Relaxed structures from a DFT study of the reaction ZnEt2 → ZnEt* + Et* (dissociative adsorption) on bare monoclinic ZrO2(-111)

They can include metastable forms, forms that only their symmetry keeps from distorting, and reference structures, such as a clean host or a free molecule. Many lattices were held, and may come from another functional. Learned potentials proposed many of the starting structures, and made any amorphous part.

A slab (4 C, 10 H, 72 O, 1 Zn and 36 Zr atoms), relaxed in r2SCAN+rVV10 with the first 36 atoms held:
123
Lattice="11.9703 0 0 -4.9808 11.1149 0 0 0 25" pbc="T T F"
O 8.003 3.232 6
O 2.352 6.937 6
O -3.298 10.642 6
O 10.682 0.442 6.446
O 5.032 4.147 6.446
O -0.619 7.852 6.446
O 4.436 0.532 6.537
O -1.214 4.237 6.537
O 5.106 7.942 6.537
O 8.232 0.659 6.926
Zr 9.528 2.347 6.899
O 2.582 4.364 6.926
Zr 3.877 6.052 6.899
O -3.069 8.069 6.926
Zr -1.773 9.757 6.899
O 1.8 2.027 7.142
O 8.12 5.732 7.142
O 2.47 9.437 7.142
Zr 3.832 2.599 7.155
Zr -1.819 6.304 7.155
Zr 4.501 10.009 7.155
Zr 6.307 0.128 7.431
Zr 0.589 0.353 7.428
Zr 0.657 3.833 7.431
Zr 6.909 4.058 7.428
Zr 6.976 7.538 7.431
Zr 1.258 7.762 7.428
O 5.876 2.143 7.948
O 0.226 5.848 7.948
O 6.546 9.553 7.948
O -0.562 2.257 8.149
O 5.758 5.962 8.149
O 0.108 9.667 8.149
O 8.593 3.098 8.498
O 2.943 6.803 8.498
O -2.708 10.508 8.498
O 3.78 2.964 9.137
O -1.874 6.673 9.136
O 4.45 10.374 9.137
O 6.693 0.221 9.512
O 1.045 3.919 9.511
O 7.367 7.631 9.514
O 0.245 0.302 9.742
O 6.563 4.01 9.735
O 0.909 7.72 9.742
Zr 5.543 2.073 10.049
Zr -0.111 5.778 10.054
Zr 6.215 9.478 10.051
O 4.243 0.476 10.186
O -1.402 4.173 10.176
O 4.919 7.883 10.183
Zr -0.274 2.295 10.287
Zr 6.045 6.003 10.289
Zr 0.387 9.715 10.309
Zr 8.621 3.614 10.516
Zr 2.965 7.312 10.512
Zr -2.68 11.017 10.523
O 9.747 1.722 10.616
O 4.096 5.432 10.613
O -1.557 9.138 10.632
Zr 8.452 0.134 10.748
Zr 2.799 3.841 10.751
Zr -2.846 7.531 10.766
O 1.787 1.891 11.073
O 8.095 5.598 11.072
O 2.448 9.307 11.065
O 7.299 1.982 11.297
O 1.655 5.69 11.286
O -3.998 9.394 11.313
O 4.567 2.942 11.669
O -1.121 6.606 11.662
O 5.216 10.326 11.665
O -0.235 2.848 12.297
O 6.082 6.549 12.307
O 0.442 10.303 12.319
O 8.918 3.638 12.649
O 3.276 7.362 12.657
O -2.362 11.066 12.699
O 2.466 3.79 12.845
O 8.122 0.061 12.856
O -3.189 7.465 12.873
Zr 2.131 9.243 13.309
Zr 1.438 1.865 13.355
Zr 7.697 2.072 13.374
Zr 7.766 5.556 13.375
Zr 2.035 5.788 13.379
O 0.868 7.596 13.443
Zr -3.609 9.483 13.386
O 0.206 0.192 13.53
Zr 4.519 3.355 13.641
O 6.552 3.882 13.622
Zr 5.186 10.726 13.642
Zr -1.129 6.994 13.666
Zr -1.182 3.559 13.905
O 0.133 5.241 13.892
Zr 5.149 7.274 13.913
O 6.456 8.979 13.95
Zr -0.516 11.052 13.946
O 5.79 1.552 13.972
O -1.69 9.024 14.214
O 9.563 1.668 14.271
O 3.321 1.824 14.32
O 3.938 5.377 14.254
O 3.987 9.165 14.343
O -2.339 5.424 14.357
O 0.338 2.65 14.802
O 6.667 6.368 14.808
O 1.02 9.972 14.809
H 1.956 7.18 15.63
H -3.19 10.955 15.552
H -0.642 6.427 16.014
Zn -0.42 9.102 16.061
H 4.074 0.704 16.36
C 1.423 6.8 16.519
C -0.052 7.206 16.528
H 1.575 5.713 16.573
C -2.82 10.835 16.586
C -1.294 10.831 16.657
H -3.247 9.897 16.958
H 1.69 0.546 17.13
H 1.964 7.242 17.361
H -0.438 7.111 17.552
H -0.988 10.781 17.712

A slab (4 C, 10 H, 72 O, 1 Zn and 36 Zr atoms), relaxed in r2SCAN+rVV10 with the first 36 atoms held:
123
Lattice="11.9703 0 0 -4.9808 11.1149 0 0 0 25" pbc="T T F"
O 8.003 3.232 6
O 2.352 6.937 6
O -3.298 10.642 6
O 10.682 0.442 6.446
O 5.032 4.147 6.446
O -0.619 7.852 6.446
O 4.436 0.532 6.537
O -1.214 4.237 6.537
O 5.106 7.942 6.537
O 8.232 0.659 6.926
Zr 9.528 2.347 6.899
O 2.582 4.364 6.926
Zr 3.877 6.052 6.899
O -3.069 8.069 6.926
Zr -1.773 9.757 6.899
O 1.8 2.027 7.142
O 8.12 5.732 7.142
O 2.47 9.437 7.142
Zr 3.832 2.599 7.155
Zr -1.819 6.304 7.155
Zr 4.501 10.009 7.155
Zr 6.307 0.128 7.431
Zr 0.589 0.353 7.428
Zr 0.657 3.833 7.431
Zr 6.909 4.058 7.428
Zr 6.976 7.538 7.431
Zr 1.258 7.762 7.428
O 5.876 2.143 7.948
O 0.226 5.848 7.948
O 6.546 9.553 7.948
O -0.562 2.257 8.149
O 5.758 5.962 8.149
O 0.108 9.667 8.149
O 8.593 3.098 8.498
O 2.943 6.803 8.498
O -2.708 10.508 8.498
O 3.78 2.963 9.137
O -1.874 6.673 9.136
O 4.45 10.373 9.137
O 6.693 0.221 9.512
O 1.045 3.919 9.51
O 7.367 7.631 9.515
O 0.245 0.301 9.742
O 6.562 4.01 9.736
O 0.909 7.719 9.743
Zr 5.543 2.073 10.049
Zr -0.111 5.778 10.054
Zr 6.214 9.478 10.051
O 4.243 0.476 10.187
O -1.402 4.172 10.177
O 4.919 7.883 10.185
Zr -0.275 2.294 10.287
Zr 6.045 6.003 10.29
Zr 0.387 9.715 10.311
Zr 8.621 3.613 10.516
Zr 2.965 7.311 10.512
Zr -2.68 11.017 10.523
O 9.746 1.721 10.615
O 4.096 5.431 10.612
O -1.557 9.137 10.631
Zr 8.451 0.134 10.749
Zr 2.799 3.84 10.751
Zr -2.846 7.53 10.766
O 1.787 1.891 11.072
O 8.095 5.597 11.072
O 2.449 9.306 11.065
O 7.299 1.982 11.298
O 1.655 5.689 11.286
O -3.998 9.394 11.313
O 4.567 2.941 11.669
O -1.121 6.606 11.661
O 5.216 10.326 11.666
O -0.235 2.846 12.297
O 6.082 6.547 12.307
O 0.441 10.3 12.32
O 8.918 3.637 12.65
O 3.276 7.36 12.657
O -2.362 11.067 12.7
O 2.466 3.789 12.845
O 8.121 0.06 12.856
O -3.19 7.462 12.873
Zr 2.13 9.242 13.309
Zr 1.438 1.864 13.355
Zr 7.698 2.07 13.375
Zr 7.765 5.555 13.376
Zr 2.034 5.787 13.38
O 0.867 7.595 13.445
Zr -3.61 9.482 13.386
O 0.206 0.19 13.531
Zr 4.519 3.355 13.641
O 6.552 3.88 13.623
Zr 5.185 10.725 13.642
Zr -1.13 6.993 13.666
Zr -1.183 3.558 13.905
O 0.132 5.239 13.891
Zr 5.148 7.273 13.914
Zr -0.519 11.053 13.948
O 5.789 1.55 13.971
O 6.456 8.977 13.95
O -1.69 9.021 14.211
O 9.563 1.665 14.272
O 3.32 1.824 14.321
O 3.938 5.376 14.255
O 3.987 9.164 14.343
O -2.34 5.423 14.358
O 0.338 2.649 14.802
O 6.667 6.368 14.809
O 1.021 9.972 14.809
H -3.205 10.953 15.548
H 1.949 7.155 15.629
H -0.647 6.426 16.01
Zn -0.417 9.1 16.052
H 4.048 0.707 16.361
C 1.416 6.792 16.525
C -0.057 7.204 16.526
H 1.565 5.707 16.597
C -2.831 10.809 16.577
C -1.306 10.825 16.647
H -3.244 9.856 16.925
H 1.668 0.499 17.143
H 1.959 7.249 17.357
H -0.449 7.111 17.548
H -0.998 10.767 17.701

A slab (4 C, 10 H, 72 O, 1 Zn and 36 Zr atoms), relaxed in r2SCAN+rVV10 with the first 36 atoms held:
123
Lattice="11.9703 0 0 -4.9808 11.1149 0 0 0 25" pbc="T T F"
O 8.003 3.232 6
O 2.352 6.937 6
O -3.298 10.642 6
O 10.682 0.442 6.446
O 5.032 4.147 6.446
O -0.619 7.852 6.446
O 4.436 0.532 6.537
O -1.214 4.237 6.537
O 5.106 7.942 6.537
O 8.232 0.659 6.926
Zr 9.528 2.347 6.899
O 2.582 4.364 6.926
Zr 3.877 6.052 6.899
O -3.069 8.069 6.926
Zr -1.773 9.757 6.899
O 1.8 2.027 7.142
O 8.12 5.732 7.142
O 2.47 9.437 7.142
Zr 3.832 2.599 7.155
Zr -1.819 6.304 7.155
Zr 4.501 10.009 7.155
Zr 6.307 0.128 7.431
Zr 0.589 0.353 7.428
Zr 0.657 3.833 7.431
Zr 6.909 4.058 7.428
Zr 6.976 7.538 7.431
Zr 1.258 7.762 7.428
O 5.876 2.143 7.948
O 0.226 5.848 7.948
O 6.546 9.553 7.948
O -0.562 2.257 8.149
O 5.758 5.962 8.149
O 0.108 9.667 8.149
O 8.593 3.098 8.498
O 2.943 6.803 8.498
O -2.708 10.508 8.498
O 3.767 2.929 9.141
O -1.884 6.642 9.137
O 4.45 10.36 9.14
O 6.687 0.215 9.521
O 1.042 3.914 9.514
O 7.36 7.627 9.515
O 0.246 0.296 9.741
O 6.559 4.002 9.732
O 0.915 7.718 9.74
Zr 5.543 2.068 10.049
Zr -0.108 5.776 10.048
Zr 6.215 9.478 10.055
O -1.392 4.174 10.234
O 4.927 7.88 10.222
O 4.262 0.464 10.28
Zr -0.272 2.283 10.291
Zr 6.043 5.99 10.288
Zr 0.384 9.705 10.349
Zr 8.617 3.602 10.52
Zr 2.963 7.302 10.498
Zr -2.681 11.001 10.532
O 9.736 1.718 10.581
O 4.081 5.429 10.584
O -1.586 9.131 10.571
Zr 8.455 0.133 10.749
Zr 2.794 3.833 10.757
Zr -2.857 7.534 10.754
O 1.786 1.877 11.087
O 8.091 5.583 11.068
O 2.477 9.302 11.058
O 7.296 1.973 11.304
O 1.646 5.698 11.292
O -4.001 9.392 11.324
O -1.077 6.688 11.644
O 4.581 2.978 11.654
O 5.24 10.36 11.673
O -0.282 2.715 12.318
O 6.042 6.458 12.319
O 0.388 10.007 12.385
O 8.892 3.622 12.661
O 3.198 7.362 12.657
O -2.382 11.032 12.733
O 2.446 3.775 12.834
O -3.22 7.417 12.841
O 8.099 0.024 12.855
Zr 2.13 9.217 13.28
Zr 1.416 1.831 13.381
Zr 7.671 2.037 13.388
Zr 7.744 5.521 13.381
Zr 2.026 5.759 13.394
Zr -3.592 9.439 13.411
Zr 4.514 3.333 13.628
Zr -1.171 6.952 13.633
O 0.23 0.14 13.699
O 6.555 3.844 13.701
O 0.072 5.188 13.725
Zr 5.192 10.693 13.659
O 5.754 1.499 13.907
Zr -1.207 3.525 13.903
Zr 5.139 7.245 13.917
O 0.922 7.539 13.878
O 6.439 8.923 13.879
Zr -0.614 11.037 14.085
O 3.924 5.368 14.246
O -1.711 8.91 14.232
O 9.541 1.629 14.278
O 3.299 1.857 14.294
O -2.355 5.424 14.379
O 3.989 9.138 14.355
O 0.332 2.681 14.814
O 6.657 6.364 14.816
O 1.099 10.025 14.901
H 1.269 5.372 15.88
Zn 0.689 8.55 15.937
H 2.37 0.058 15.983
C -1.535 11.008 16.198
H 3.77 0.866 16.602
H 2.628 6.27 16.608
C 1.606 5.915 16.776
H -1.706 8.949 16.906
C 0.635 7.039 17.139
H -0.391 6.653 17.198
C -1.409 9.941 17.27
H 1.666 5.146 17.555
H -0.378 9.871 17.648
H 0.858 7.423 18.142
H -2.025 10.138 18.159

A slab (4 C, 10 H, 72 O, 1 Zn and 36 Zr atoms), relaxed in r2SCAN+rVV10 with the first 36 atoms held:
123
Lattice="11.9703 0 0 -4.9808 11.1149 0 0 0 25" pbc="T T F"
O 8.003 3.232 6
O 2.352 6.937 6
O -3.298 10.642 6
O 10.682 0.442 6.446
O 5.032 4.147 6.446
O -0.619 7.852 6.446
O 4.436 0.532 6.537
O -1.214 4.237 6.537
O 5.106 7.942 6.537
O 8.232 0.659 6.926
Zr 9.528 2.347 6.899
O 2.582 4.364 6.926
Zr 3.877 6.052 6.899
O -3.069 8.069 6.926
Zr -1.773 9.757 6.899
O 1.8 2.027 7.142
O 8.12 5.732 7.142
O 2.47 9.437 7.142
Zr 3.832 2.599 7.155
Zr -1.819 6.304 7.155
Zr 4.501 10.009 7.155
Zr 6.307 0.128 7.431
Zr 0.589 0.353 7.428
Zr 0.657 3.833 7.431
Zr 6.909 4.058 7.428
Zr 6.976 7.538 7.431
Zr 1.258 7.762 7.428
O 5.876 2.143 7.948
O 0.226 5.848 7.948
O 6.546 9.553 7.948
O -0.562 2.257 8.149
O 5.758 5.962 8.149
O 0.108 9.667 8.149
O 8.593 3.098 8.498
O 2.943 6.803 8.498
O -2.708 10.508 8.498
O 3.767 2.928 9.141
O -1.884 6.641 9.137
O 4.45 10.36 9.14
O 6.687 0.215 9.52
O 1.042 3.914 9.514
O 7.36 7.627 9.514
O 0.246 0.296 9.741
O 6.559 4.002 9.732
O 0.915 7.717 9.74
Zr 5.542 2.068 10.049
Zr -0.108 5.775 10.048
Zr 6.214 9.478 10.055
O -1.392 4.174 10.235
O 4.926 7.879 10.222
O 4.263 0.464 10.283
Zr -0.272 2.283 10.292
Zr 6.043 5.99 10.288
Zr 0.383 9.704 10.348
Zr 8.617 3.601 10.519
Zr 2.963 7.3 10.497
Zr -2.682 11.001 10.531
O 9.736 1.718 10.583
O 4.081 5.429 10.584
O -1.587 9.131 10.567
Zr 8.454 0.132 10.749
Zr 2.793 3.833 10.759
Zr -2.857 7.534 10.753
O 1.786 1.877 11.086
O 8.091 5.582 11.067
O 2.476 9.301 11.057
O 7.296 1.973 11.303
O 1.646 5.697 11.294
O -4.001 9.393 11.322
O -1.074 6.692 11.644
O 4.58 2.978 11.654
O 5.239 10.36 11.673
O -0.283 2.714 12.318
O 6.043 6.459 12.318
O 0.384 9.997 12.386
O 8.892 3.623 12.661
O 3.194 7.36 12.657
O -2.382 11.033 12.731
O 2.446 3.774 12.837
O -3.223 7.416 12.837
O 8.097 0.022 12.854
Zr 2.128 9.215 13.278
Zr 1.416 1.831 13.383
Zr 7.67 2.036 13.388
Zr 7.746 5.521 13.38
Zr 2.027 5.759 13.399
Zr -3.595 9.439 13.408
Zr 4.515 3.329 13.629
Zr -1.168 6.959 13.632
O 0.228 0.141 13.697
O 6.555 3.843 13.701
O 0.071 5.189 13.722
Zr 5.19 10.692 13.658
O 5.753 1.496 13.903
Zr -1.206 3.527 13.901
Zr 5.141 7.244 13.915
O 0.926 7.537 13.904
O 6.437 8.923 13.881
Zr -0.617 11.033 14.086
O 3.928 5.365 14.242
O -1.717 8.912 14.223
O 9.54 1.628 14.276
O 3.299 1.852 14.298
O -2.353 5.43 14.378
O 3.986 9.136 14.355
O 0.329 2.68 14.814
O 6.658 6.366 14.815
O 1.104 10.033 14.901
H 1.205 5.399 15.908
Zn 0.8 8.573 15.988
H -2.63 11.111 15.962
C -1.552 10.984 16.192
H 2.696 6.188 16.488
H 3.708 0.843 16.622
C 1.674 5.906 16.764
H -1.65 8.903 16.84
C 0.838 7.098 17.231
C -1.401 9.895 17.238
H -0.191 6.784 17.444
H 1.765 5.129 17.531
H -0.374 9.856 17.632
H -2.039 10.04 18.121
H 1.23 7.483 18.18

A slab (4 C, 10 H, 72 O, 1 Zn and 36 Zr atoms), relaxed in r2SCAN+rVV10 with the first 36 atoms held:
123
Lattice="11.9703 0 0 -4.9808 11.1149 0 0 0 25" pbc="T T F"
O 8.003 3.232 6
O 2.352 6.937 6
O -3.298 10.642 6
O 10.682 0.442 6.446
O 5.031 4.147 6.446
O -0.619 7.852 6.446
O 4.436 0.532 6.537
O -1.214 4.237 6.537
O 5.106 7.942 6.537
O 8.232 0.659 6.927
Zr 9.528 2.347 6.899
O 2.582 4.364 6.927
Zr 3.877 6.052 6.899
O -3.069 8.069 6.927
Zr -1.773 9.757 6.899
O 1.8 2.027 7.142
O 8.12 5.732 7.142
O 2.47 9.437 7.142
Zr 3.832 2.599 7.155
Zr -1.819 6.304 7.155
Zr 4.501 10.009 7.155
Zr 6.307 0.128 7.431
Zr 0.589 0.353 7.428
Zr 0.657 3.833 7.431
Zr 6.909 4.058 7.428
Zr 6.976 7.538 7.431
Zr 1.258 7.763 7.428
O 5.876 2.143 7.948
O 0.226 5.848 7.948
O 6.546 9.553 7.948
O -0.562 2.257 8.149
O 5.758 5.962 8.149
O 0.108 9.667 8.149
O 8.593 3.098 8.498
O 2.943 6.803 8.498
O -2.708 10.508 8.498
O 3.78 2.964 9.137
O -1.874 6.673 9.136
O 4.45 10.373 9.137
O 6.693 0.22 9.512
O 1.045 3.919 9.511
O 7.367 7.63 9.514
O 0.246 0.301 9.742
O 6.563 4.01 9.736
O 0.909 7.719 9.742
Zr 5.544 2.072 10.049
Zr -0.111 5.778 10.054
Zr 6.214 9.477 10.051
O 4.243 0.476 10.186
O -1.402 4.172 10.177
O 4.919 7.882 10.185
Zr -0.274 2.294 10.287
Zr 6.045 6.003 10.29
Zr 0.387 9.714 10.309
Zr 8.621 3.613 10.516
Zr 2.965 7.311 10.512
Zr -2.68 11.017 10.523
O 9.746 1.721 10.615
O 4.096 5.431 10.612
O -1.557 9.137 10.631
Zr 8.452 0.133 10.749
Zr 2.799 3.84 10.751
Zr -2.846 7.53 10.766
O 1.787 1.891 11.072
O 8.095 5.597 11.072
O 2.449 9.306 11.064
O 7.299 1.981 11.298
O 1.655 5.689 11.286
O -3.998 9.394 11.313
O 4.568 2.942 11.669
O -1.12 6.606 11.662
O 5.216 10.326 11.666
O -0.235 2.845 12.296
O 6.081 6.546 12.307
O 0.442 10.301 12.318
O 8.917 3.637 12.649
O 3.276 7.361 12.656
O -2.364 11.066 12.698
O 2.466 3.789 12.845
O 8.121 0.06 12.857
O -3.19 7.463 12.873
Zr 2.13 9.241 13.309
Zr 1.438 1.864 13.355
Zr 7.698 2.071 13.374
Zr 7.765 5.554 13.375
Zr 2.035 5.786 13.378
O 0.867 7.595 13.443
Zr -3.611 9.482 13.385
O 0.206 0.191 13.534
Zr 4.519 3.354 13.641
O 6.552 3.88 13.625
Zr 5.185 10.724 13.642
Zr -1.13 6.993 13.667
Zr -1.183 3.558 13.905
O 0.132 5.24 13.89
Zr 5.148 7.272 13.913
O 6.454 8.977 13.948
Zr -0.517 11.051 13.945
O 5.788 1.549 13.969
O -1.693 9.024 14.215
O 9.563 1.667 14.271
O 3.32 1.823 14.32
O 3.937 5.376 14.254
O 3.986 9.164 14.343
O -2.34 5.422 14.357
O 0.338 2.65 14.802
O 6.668 6.369 14.808
O 1.016 9.969 14.807
H 1.951 7.178 15.631
H -3.207 10.936 15.568
H -0.641 6.418 16.009
Zn -0.434 9.097 16.059
H 4.068 0.703 16.348
C 1.419 6.803 16.522
C -0.059 7.202 16.524
H 1.577 5.718 16.585
C -2.824 10.838 16.6
C -1.297 10.831 16.655
H -3.248 9.909 16.997
H 1.694 0.562 17.132
H 1.956 7.256 17.361
H -0.449 7.105 17.546
H -0.98 10.79 17.707

A slab (4 C, 10 H, 72 O, 1 Zn and 36 Zr atoms), relaxed in r2SCAN+rVV10 with the first 36 atoms held:
123
Lattice="11.9703 0 0 -4.9808 11.1149 0 0 0 25" pbc="T T F"
O 8.003 3.232 6
O 2.352 6.937 6
O -3.298 10.642 6
O 10.682 0.442 6.446
O 5.031 4.147 6.446
O -0.619 7.852 6.446
O 4.436 0.532 6.537
O -1.214 4.237 6.537
O 5.106 7.942 6.537
O 8.232 0.659 6.927
Zr 9.528 2.347 6.899
O 2.582 4.364 6.927
Zr 3.877 6.052 6.899
O -3.069 8.069 6.927
Zr -1.773 9.757 6.899
O 1.8 2.027 7.142
O 8.12 5.732 7.142
O 2.47 9.437 7.142
Zr 3.832 2.599 7.155
Zr -1.819 6.304 7.155
Zr 4.501 10.009 7.155
Zr 6.307 0.128 7.431
Zr 0.589 0.353 7.428
Zr 0.657 3.833 7.431
Zr 6.909 4.058 7.428
Zr 6.976 7.538 7.431
Zr 1.258 7.763 7.428
O 5.876 2.143 7.948
O 0.226 5.848 7.948
O 6.546 9.553 7.948
O -0.562 2.257 8.149
O 5.758 5.962 8.149
O 0.108 9.667 8.149
O 8.593 3.098 8.498
O 2.943 6.803 8.498
O -2.708 10.508 8.498
O 3.778 2.959 9.138
O -1.875 6.668 9.136
O 4.448 10.367 9.14
O 6.693 0.218 9.513
O 1.044 3.916 9.512
O 7.365 7.629 9.515
O 0.246 0.3 9.739
O 6.561 4.007 9.735
O 0.909 7.718 9.742
Zr 5.543 2.072 10.049
Zr -0.111 5.777 10.056
Zr 6.212 9.477 10.051
O 4.244 0.475 10.19
O -1.399 4.17 10.188
O 4.919 7.883 10.199
Zr -0.275 2.292 10.287
Zr 6.044 6 10.29
Zr 0.387 9.712 10.309
Zr 8.62 3.61 10.516
Zr 2.963 7.308 10.514
Zr -2.679 11.017 10.521
O 9.742 1.72 10.603
O 4.092 5.43 10.605
O -1.559 9.135 10.627
Zr 8.452 0.133 10.752
Zr 2.798 3.838 10.754
Zr -2.846 7.526 10.765
O 1.785 1.889 11.076
O 8.094 5.594 11.069
O 2.447 9.305 11.068
O 7.298 1.978 11.298
O 1.654 5.687 11.287
O -4 9.394 11.31
O 4.569 2.947 11.668
O -1.121 6.609 11.66
O 5.234 10.347 11.671
O -0.251 2.804 12.306
O 6.072 6.517 12.31
O 0.43 10.289 12.321
O 8.912 3.633 12.648
O 3.27 7.356 12.66
O -2.371 11.06 12.695
O 2.46 3.784 12.846
O 8.121 0.053 12.858
O -3.192 7.452 12.87
Zr 2.121 9.239 13.313
Zr 1.433 1.857 13.367
Zr 7.696 2.065 13.376
Zr 7.761 5.546 13.377
Zr 2.029 5.782 13.382
O 0.858 7.593 13.44
Zr -3.617 9.473 13.376
O 0.228 0.171 13.639
Zr 4.517 3.347 13.644
O 6.553 3.87 13.647
Zr -1.137 6.989 13.671
Zr 5.184 10.713 13.653
O 5.783 1.537 13.943
Zr -1.189 3.55 13.909
O 0.121 5.234 13.868
Zr 5.141 7.259 13.913
O 6.442 8.955 13.912
Zr -0.526 11.04 13.946
O -1.72 9.023 14.236
O 9.559 1.661 14.277
O 3.32 1.818 14.321
O 3.933 5.368 14.257
O 3.982 9.162 14.348
O -2.344 5.416 14.36
O 0.343 2.667 14.806
O 6.666 6.366 14.809
O 1.006 9.968 14.809
H 1.957 7.181 15.594
H 2.996 0.227 16.021
H -0.649 6.401 15.997
Zn -0.443 9.087 16.099
H 1.572 5.676 16.477
C 1.426 6.765 16.468
C -0.048 7.178 16.501
H 5.387 1.117 16.562
C -1.275 10.825 16.692
C 4.659 0.75 17.294
H 1.974 7.168 17.324
H -0.417 7.074 17.531
H -1.956 10.455 17.471
H 4.132 1.623 17.696
H 5.246 0.314 18.108

A slab (4 C, 10 H, 72 O, 1 Zn and 36 Zr atoms), relaxed in r2SCAN+rVV10 with the first 36 atoms held:
123
Lattice="11.9703 0 0 -4.9808 11.1149 0 0 0 25" pbc="T T F"
O 8.003 3.232 6
O 2.352 6.937 6
O -3.298 10.642 6
O 10.682 0.442 6.446
O 5.031 4.147 6.446
O -0.619 7.852 6.446
O 4.436 0.532 6.537
O -1.214 4.237 6.537
O 5.106 7.942 6.537
O 8.232 0.659 6.927
Zr 9.528 2.347 6.899
O 2.582 4.364 6.927
Zr 3.877 6.052 6.899
O -3.069 8.069 6.927
Zr -1.773 9.757 6.899
O 1.8 2.027 7.142
O 8.12 5.732 7.142
O 2.47 9.437 7.142
Zr 3.832 2.599 7.155
Zr -1.819 6.304 7.155
Zr 4.501 10.009 7.155
Zr 6.307 0.128 7.431
Zr 0.589 0.353 7.428
Zr 0.657 3.833 7.431
Zr 6.909 4.058 7.428
Zr 6.976 7.538 7.431
Zr 1.258 7.763 7.428
O 5.876 2.143 7.948
O 0.226 5.848 7.948
O 6.546 9.553 7.948
O -0.562 2.257 8.149
O 5.758 5.962 8.149
O 0.108 9.667 8.149
O 8.593 3.098 8.498
O 2.943 6.803 8.498
O -2.708 10.508 8.498
O 3.778 2.952 9.136
O -1.877 6.661 9.141
O 4.444 10.36 9.141
O 6.692 0.216 9.514
O 1.04 3.917 9.511
O 7.367 7.628 9.516
O 0.243 0.297 9.739
O 6.563 4.006 9.735
O 0.909 7.719 9.739
Zr 5.546 2.07 10.049
Zr 6.212 9.476 10.05
Zr -0.115 5.779 10.057
O 4.248 0.474 10.205
O -1.398 4.172 10.204
O 4.923 7.882 10.202
Zr -0.276 2.288 10.287
Zr 6.046 5.997 10.29
Zr 0.385 9.71 10.313
Zr 8.619 3.605 10.517
Zr 2.965 7.314 10.51
Zr -2.68 11.015 10.52
O 9.737 1.716 10.596
O 4.091 5.429 10.598
O -1.566 9.136 10.615
Zr 2.8 3.835 10.745
Zr 8.45 0.127 10.757
Zr -2.842 7.523 10.774
O 1.783 1.887 11.067
O 8.095 5.591 11.074
O 2.441 9.303 11.076
O 7.297 1.975 11.3
O 1.655 5.691 11.277
O -4.002 9.389 11.311
O 4.573 2.952 11.663
O -1.097 6.635 11.676
O 5.231 10.348 11.673
O -0.262 2.772 12.309
O 6.061 6.495 12.316
O 0.412 10.241 12.337
O 3.262 7.354 12.649
O 8.905 3.628 12.653
O -2.387 11.065 12.694
O 2.46 3.771 12.833
O 8.112 0.047 12.863
O -3.2 7.441 12.875
Zr 2.102 9.232 13.342
Zr 1.426 1.848 13.363
Zr 7.69 2.061 13.378
Zr 7.755 5.54 13.383
Zr 2.031 5.771 13.355
Zr -3.629 9.47 13.371
Zr 4.512 3.341 13.639
O 0.893 7.56 13.588
O 0.22 0.16 13.655
O 6.549 3.864 13.666
Zr -1.139 6.972 13.701
Zr 5.174 10.706 13.657
O 0.116 5.202 13.827
O 5.771 1.53 13.916
Zr -1.193 3.536 13.912
Zr 5.132 7.254 13.914
O 6.427 8.944 13.897
Zr -0.54 11.04 13.96
O -1.73 9.023 14.205
O 9.552 1.651 14.281
O 3.314 1.822 14.32
O 3.905 5.372 14.265
O -2.345 5.41 14.369
O 3.971 9.155 14.356
O 0.339 2.656 14.806
O 6.658 6.365 14.813
O 0.982 9.976 14.83
H -0.219 6.386 15.879
H 2.902 0.281 16.018
Zn -0.566 9.093 16.063
H 5.31 1.173 16.497
C -0.437 7.19 16.604
C -1.342 10.868 16.647
H -2.57 6.763 16.881
C 4.614 0.773 17.244
H 0.48 7.173 17.211
H -1.99 10.474 17.445
C -1.639 6.764 17.458
H 4.101 1.628 17.701
H -1.522 5.755 17.872
H 5.238 0.309 18.013
H -1.787 7.447 18.3
